trigonal ZrLi2F6 by WC => GH 38.66 GPa, VRH-averaged elastic modulus E 95.42 GPa, C11 100.8 GPa, C12 28.84 GPa, C13 42.81 GPa
ordered Ga1.5Al1.5P2N (#156) by PET-OMAD-S (machine-learned potential) => GH 48.24 GPa, VRH-averaged elastic modulus E 124.8 GPa, C11 165.6 GPa, C12 65.73 GPa, C13 57.73 GPa, C33 216.4 GPa
LiPtLa2 (#26) by PET-OMat-S (machine-learned potential) => GH 12.37 GPa, VRH-averaged elastic modulus E 34.09 GPa, Poisson's ratio (Hill) 0.378, polycrystalline P-wave velocity 2.898 km/s, polycrystalline transverse sound velocity 1.285 km/s, Debye temperature from elastic constants 144.7 K
AgCsGeF6 (#149) by PET-MAD-S 1.6 (machine-learned potential) => GH 5.31 GPa, VRH-averaged elastic modulus E 14.94 GPa, C11 45.30 GPa, C12 39.91 GPa, C13 16.94 GPa, C33 26.10 GPa
Ga5P2BiSb2 (#160) by SevenNet-0 (machine-learned potential) => GH 16.70 GPa, VRH-averaged elastic modulus E 44.48 GPa, C11 65.22 GPa, C12 31.36 GPa, C13 31.07 GPa, C33 80.55 GPa
ordered ZnS0.8Te0.2 (#82) by Stillinger-Weber (force field) => GH 29.91 GPa, VRH-averaged elastic modulus E 79.51 GPa, C11 114.7 GPa, C12 58.96 GPa, C13 60.68 GPa, C33 108.2 GPa
LiHg9 (#47), on the lattice of Ag9Li by DFT-PBEsol => GH 18.00 GPa, VRH-averaged elastic modulus E 52.61 GPa, Poisson's ratio (Hill) 0.461, polycrystalline P-wave velocity 3.694 km/s, polycrystalline transverse sound velocity 0.993 km/s, Debye temperature from elastic constants 132.5 K
VCr3MgTe8 (#160) by PET-OMat-S (machine-learned potential) => GH 13.77 GPa, VRH-averaged elastic modulus E 36.44 GPa, C11 58.40 GPa, C12 32.91 GPa, C13 20.14 GPa, C33 50.29 GPa
KHgCl3 (Pm-3m) by DFT-HSE06 => GH 10.34 GPa, VRH-averaged elastic modulus E 28.07 GPa, C11 53.07 GPa, C12 22.47 GPa, C44 7.92 GPa, Poisson's ratio (Hill) 0.357
Y2PdAu3Ga4 (P-4m2), on the lattice of Y2PdCu3Ga4 by PET-OMat-S (machine-learned potential) => GH 33.22 GPa, VRH-averaged elastic modulus E 93.43 GPa, C11 179.8 GPa, C12 146.2 GPa, C13 163.6 GPa, C33 221.3 GPa
FeTiTa4 (#12) by SevenNet-0 (machine-learned potential) => GH 32.74 GPa, VRH-averaged elastic modulus E 93.07 GPa, Poisson's ratio (Hill) 0.421, polycrystalline P-wave velocity 4.198 km/s, polycrystalline transverse sound velocity 1.546 km/s, Debye temperature from elastic constants 204.4 K
Ag4Mg2Sr (#139) by PET-OMat-S (machine-learned potential) => GH 20.62 GPa, VRH-averaged elastic modulus E 54.75 GPa, C11 88.77 GPa, C12 49.61 GPa, C13 28.49 GPa, C33 87.85 GPa
AlGa4CuTe8 (#111) by PET-OMat-S (machine-learned potential) => GH 17.74 GPa, VRH-averaged elastic modulus E 44.20 GPa, C11 44.36 GPa, C12 22.84 GPa, C13 20.76 GPa, C33 43.23 GPa
AgCuGeS3 (#8) by SevenNet-l3i5 (machine-learned potential) => GH 18.49 GPa, VRH-averaged elastic modulus E 50.46 GPa, Poisson's ratio (Hill) 0.364, polycrystalline P-wave velocity 4.372 km/s, polycrystalline transverse sound velocity 2.019 km/s, Debye temperature from elastic constants 246.4 K
V5Co (Cmmm) by MEAM (force field) => GH 58.18 GPa, VRH-averaged elastic modulus E 155.8 GPa, Poisson's ratio (Hill) 0.339, polycrystalline P-wave velocity 5.986 km/s, polycrystalline transverse sound velocity 2.958 km/s, Debye temperature from elastic constants 419.8 K
AuFe4Mo (#216) by EAM (force field) => GH 82.52 GPa, VRH-averaged elastic modulus E 217.6 GPa, C11 295.2 GPa, C12 152.6 GPa, C44 90.98 GPa, Poisson's ratio (Hill) 0.319